| formula | space group | functional | formation enthalpy [eV atom⁻¹] |
|---|---|---|---|
| Na3TlPa2Te6 | C2/m, No. 12 | r²SCAN+rVV10 | -1.01 |
| YMgPd4In2 | R-3m, No. 166 | r²SCAN | -0.77 |
| KLi2CuF8 | P-1 | r²SCAN | -2.12 |
| Nb5Zn | P4/mmm, No. 123 | r²SCAN | -0.03 |
| Cs2RbPbF6 | R-3m | r²SCAN | -2.69 |
| Zn6GaAl | P4/mmm, No. 123 | r²SCAN | 0.05 |
| double perovskite Gd2MgTiO6 | - | r²SCAN | -3.53 |
| CaMgAg2 | R-3m, No. 166 | r²SCAN | -0.22 |
| Sr6Ag5Zn | Cmmm | r²SCAN | -0.21 |
| Cs2PuBr5Cl | Cm, No. 8 | r²SCAN+U | -1.96 |
| Zn2GaV3O11 | P-1, No. 2 | r²SCAN | -2.27 |
| AgSbF6 | R-3, No. 148 | r²SCAN | -2.22 |
| Sc8CoPt2 | C2/m, No. 12 | r²SCAN | -0.62 |
| Co2Zn3Ga7 | C2/c, No. 15 | r²SCAN | -0.09 |
| TlInAl2Cl8 | R-3 | r²SCAN+rVV10 | -1.65 |
| Na3Ho2BiO6 | C2/m, No. 12 | r²SCAN | -2.53 |
| ScMgPtIn | F-43m | r²SCAN | -0.73 |
| Cu3NiO6 | Cmmm, No. 65 | r²SCAN+U | -0.69 |
| Fe2ZrO5 | Cmcm, No. 63 | r²SCAN+U | -2.43 |
| PbP6N12H4 | Fmm2, No. 42 | r²SCAN | -0.49 |
| Ba4TiN4 | P-1 | r²SCAN | -1.02 |
| CoNb4Te4 | Pbam, No. 55 | r²SCAN+rVV10 | -0.48 |
| Ba3U2SnS9 | P-3m1 | r²SCAN+rVV10 | -1.79 |
| LaUPu2O8 | Pmmm, No. 47 | r²SCAN | -3.64 |